Computed values

crystal; space group; case; functional; N(E) within ~0.2 eV of EF [states/eV per atom]
Cu2AuSn; R3m, No. 160; at 2.5 GPa; optB88-vdW; 0.240
WTaS4; P-6m2, No. 187; -; HSE06+D3(BJ); 0.320
SnSbSe2; P21/m, No. 11; -1.5% biaxial strain in the (001) plane, other dimensions held; DFT (LDA); 0.189
NbCr3C2N2; C2/m, No. 12; -; DFT-HSE06; 0.243
BaLi2Pd; Cmcm, No. 63; -; GAM; 0.474
SrCaIrRh3; R3m, No. 160; +3% biaxial strain in the (11-20) plane; vdW-DF3-opt2; 1.132
SrPd2GaP; I4mm; -; TPSS; 0.576
Y3CuO; P4/mbm; -; WC; 0.772